Task: estimate the r2SCAN result for lanthanum calcium borate (CaLa2B10O19) (C2) (temp. 600 K).
Answer: phononic part of the thermal conductivity for heat flow along the crystallographic a axis 3.2 W/m·K, b-axis lattice thermal conductivity 2.8 W/m·K and κ_L along c 2.3 W/m·K

Task: estimate the r2SCAN result for Cu2Al2Se3S (C2).
Answer: ion-clamped dielectric constant 6.71, lattice contribution to the static dielectric constant 1.95, refractive index (RI) 2.59, n_max − n_min 0.035, below-gap reflectance 0.196 and electronic polarizability α_e 26.0 Å³ per formula unit

Q: What does r2SCAN give for cesium lead fluorocarbonate (CsPb(CO3)F) (P-6m2) (remark: has imaginary modes)?
A: The ion-clamped dielectric constant is 3.16, the refractive index (RI) is 1.78, the n_max − n_min is 0.139, the below-gap reflectance is 0.078, the electronic polarizability α_e is 12.6 Å³ per formula unit and the ω_LO,max is 1479 1/cm.

Q: What does HSE06+SOC give for holes in the valence band of Mg2TaN3 (C2/c)?
A: The thermoelectric power (TEP) at 900 K with doping of 1e+18 per cubic centimetre is 601 μV K⁻¹, the thermoelectric power (TEP) at 900 K with doping of 1e+19 per cubic centimetre is 404 μV K⁻¹, the thermoelectric power (TEP) at 900 K with doping of 1e+20 per cubic centimetre is 218 μV K⁻¹ and the thermoelectric power (TEP) at 900 K with doping of 1e+21 per cubic centimetre is 108 μV K⁻¹.

Q: What does r2SCAN give for tetracalcium phosphate (Ca4O(PO4)2)?
A: The C46 is 1.5 GPa.

Q: What does HSE06 give for electrons in TlTbS2 (R-3m)?
A: The thermoelectric power (TEP) at 900 K with doping of 1e+18 per cubic centimetre is -760 μV K⁻¹, the thermoelectric power (TEP) at 900 K with doping of 1e+19 per cubic centimetre is -562 μV K⁻¹, the thermoelectric power (TEP) at 900 K with doping of 1e+20 per cubic centimetre is -366 μV K⁻¹ and the thermoelectric power (TEP) at 900 K with doping of 1e+21 per cubic centimetre is -186 μV K⁻¹.

Q: What does r2SCAN+U give for the Mn 2p3/2 photoelectron line of BaMn2(P2O7)2 (P-1)?
A: The core-level binding energy referenced to the VBM is 642.15 eV.

Q: What does r2SCAN+rVV10 and r2SCAN give for Ag2SnTeS2 (Imm2)?
A: The ⟨ε_∞⟩ is 9.24.

Q: What does PBEsol give for Ni8Ir (I4/mmm)?
A: The intrinsic resistivity at 300 K is 6 μΩ·cm.

Q: What does r2SCAN give for Sr3Lu2O6 (I4/mmm) (remark: has imaginary modes; without LO-TO splitting)?
A: The top zone-centre optical mode is 632 1/cm.

Task: estimate the r2SCAN+SOC result for CuAsS2 (Pnma) (remark: The undoped crystal's own electrons and holes change the coefficient by 10 μV/K or more up to 10¹⁹ per cm³ at 600 K and up to 10²⁰ at 900 K, and the second set's often at heavier doping and lower temperature too. Those values, of which some even have their sign reversed, hang on the gap, and on giving electrons and holes the same relaxation time. r2SCAN usually makes a gap too narrow. HSE06 gives these bands a gap of 1.15 eV).
Answer: ratio of c-axis electrical conductivity to relaxation time at 300 K without doping 8.3e-05 ×10¹⁸ per Ω m s, ratio of c-axis electrical conductivity to relaxation time at 600 K without doping 0.021 ×10¹⁸ per Ω m s and ratio of c-axis electrical conductivity to relaxation time at 900 K without doping 0.15 ×10¹⁸ per Ω m s

Task: estimate the r2SCAN+rVV10 result for Mg2CdZn2Se5 (Imm2) (temp. 300 K).
Answer: percentage ratio of third-order to harmonic forces under classical thermal sampling 22, percentage contribution of four-phonon processes to the scattering of heat-carrying phonons 15 and off-diagonal contribution to lattice thermal conductivity in percent 2

Q: What does r2SCAN give for monoclinic perovskite bismuth scandium oxide?
A: The electron Fröhlich parameter α_e is 1.97, the polaron binding energy for electrons is 111 meV, the effective mass of the electron polaron is 0.79 m_e, the hole Fröhlich coupling constant is 4.19, the hole polaron binding energy is 242 meV and the mean polar LO phonon energy is 55 meV.

Task: estimate the r2SCAN+U and HSE06 result for MnHfSnO6 (P42nm).
Answer: ion-clamped dielectric constant 5.15, lattice contribution to the static dielectric constant 12.8, refractive index (RI) 2.27, n_max − n_min 0.135, below-gap reflectance 0.151 and electronic polarizability α_e 14.1 Å³ per formula unit

Q: What does r2SCAN give for CaMg5Se6 (C2/m)?
A: The root-mean-square displacement of selenium atoms along a at 298 K is 0.089 Å, the RMS atomic displacement (Se, b axis, 298 K) is 0.089 Å and the Se c-axis RMS displacement at 298 K is 0.090 Å.

Task: estimate the r2SCAN+rVV10 result for BiAsTe3 (P21/m).
Answer: convex hull distance ΔE_hull 56 meV per atom, crystal binding energy relative to isolated atoms 2.70 eV/atom, density 6.74 g cm⁻³ and ΔE_f with SOC -0.041 eV/atom